We ran r²SCAN+rVV10 on rescaled r²SCAN geometries on interstitial C in Pd (Fm-3m) (under 1 bar each of CH4 and H2, if no compound forms) (remark: the same calculation in r2SCAN missed its lab check on heats of solution; run without spin, though r2SCAN would give the crystal moments; beyond the dilute limit, so only a formal value) and found that its log10 of the solubility in C atoms per host atom (800 °C) is -0.2. We ran PBEsol on rescaled r²SCAN geometries on a carbon interstitial defect in RhAl (Pm3̄m, No. 221) (CH₄/H₂ atmosphere at 1 bar per gas, in the absence of compound formation) (remark: not checked against measurements) and found that its log10 of the solubility in C atoms per host atom (100 °C) is -65.0, its log10 of the solubility in C atoms per host atom (400 °C) is -33.7 and its log10 of the solubility in C atoms per host atom (800 °C) is -18.9. We ran PBEsol on rescaled r²SCAN geometries on a carbon interstitial defect in Cu (Fm3̄m, No. 225) (CH₄/H₂ atmosphere at 1 bar per gas, in the absence of compound formation) (remark: the same calculation in r2SCAN missed its lab check on heats of solution) and found that its log10 of the solubility in C atoms per host atom (100 °C) is -42.6, its log10 of the solubility in C atoms per host atom (400 °C) is -21.3 and its log10 of the solubility in C atoms per host atom (800 °C) is -11.2. When interstitial C in RuSi (Pm-3m) (under 1 bar each of CH4 and H2, if no compound forms) is calculated with DFT-r2SCAN (remark: not checked against measurements), the log10 of the solubility in C atoms per host atom (100 °C) is -55.5, the log10 of the solubility in C atoms per host atom (400 °C) is -28.4 and the log10 of the solubility in C atoms per host atom (800 °C) is -15.6. When a carbon interstitial defect in TiAl (P4/mmm, No. 123) (CH₄/H₂ atmosphere at 1 bar per gas, in the absence of compound formation) is calculated with PBEsol on rescaled r²SCAN geometries (remark: not checked against measurements; run without spin, though r2SCAN would give the crystal moments; beyond the dilute limit, so only a formal value), the log10 of the solubility in C atoms per host atom (100 °C) is 2.8, the log10 of the solubility in C atoms per host atom (400 °C) is 3.7 and the log10 of the solubility in C atoms per host atom (800 °C) is 4.3. We ran DFT-r2SCAN on interstitial C in Ir (Fm-3m) (under 1 bar each of CH4 and H2, if no compound forms) (remark: this method missed its lab check on heats of solution) and found that its log10 of the solubility in C atoms per host atom (100 °C) is -44.9, its log10 of the solubility in C atoms per host atom (400 °C) is -22.6 and its log10 of the solubility in C atoms per host atom (800 °C) is -12.0. When a carbon interstitial defect in Ni₃Al (Pm3̄m, No. 221) (CH₄/H₂ atmosphere at 1 bar per gas, in the absence of compound formation) is calculated with DFT-r2SCAN (remark: not checked against measurements; run without spin, though r2SCAN would give the crystal moments; beyond the dilute limit, so only a formal value), the log10 of the solubility in C atoms per host atom (400 °C) is 0.1 and the log10 of the solubility in C atoms per host atom (800 °C) is 1.9. We ran RPBE on rescaled r²SCAN geometries on a carbon interstitial defect in W (Im3̄m, No. 229) (CH₄/H₂ atmosphere at 1 bar per gas, in the absence of compound formation) (remark: the same calculation in r2SCAN missed its lab check on heats of solution) and found that its log10 of the solubility in C atoms per host atom (100 °C) is -34.1, its log10 of the solubility in C atoms per host atom (400 °C) is -16.5 and its log10 of the solubility in C atoms per host atom (800 °C) is -8.0. When a carbon interstitial defect in AuAl₂ (Fm3̄m, No. 225) (CH₄/H₂ atmosphere at 1 bar per gas, in the absence of compound formation) is calculated with r²SCAN+rVV10 on rescaled r²SCAN geometries (remark: not checked against measurements), the log10 of the solubility in C atoms per host atom (100 °C) is -48.7, the log10 of the solubility in C atoms per host atom (400 °C) is -24.5 and the log10 of the solubility in C atoms per host atom (800 °C) is -13.0. We ran DFT-r2SCAN on a carbon interstitial defect in Ti (P6₃/mmc, No. 194) (CH₄/H₂ atmosphere at 1 bar per gas, in the absence of compound formation) (remark: this method missed its lab check on heats of solution; beyond the dilute limit, so only a formal value) and found that its log10 of the solubility in C atoms per host atom (100 °C) is 18.7, its log10 of the solubility in C atoms per host atom (400 °C) is 12.7 and its log10 of the solubility in C atoms per host atom (800 °C) is 10.1. We ran RPBE on rescaled r²SCAN geometries on a carbon interstitial defect in Ni₂Si (Pnma, No. 62) (CH₄/H₂ atmosphere at 1 bar per gas, in the absence of compound formation) (remark: not checked against measurements) and found that its log10 of the solubility in C atoms per host atom (100 °C) is -45.2, its log10 of the solubility in C atoms per host atom (400 °C) is -23.0 and its log10 of the solubility in C atoms per host atom (800 °C) is -12.5. We ran r²SCAN+rVV10 on rescaled r²SCAN geometries on interstitial C in Ta (Im-3m) (under 1 bar each of CH4 and H2, if no compound forms) (remark: the same calculation in r2SCAN missed its lab check on heats of solution; beyond the dilute limit, so only a formal value) and found that its log10 of the solubility in C atoms per host atom (100 °C) is 11.1, its log10 of the solubility in C atoms per host atom (400 °C) is 8.7 and its log10 of the solubility in C atoms per host atom (800 °C) is 7.8.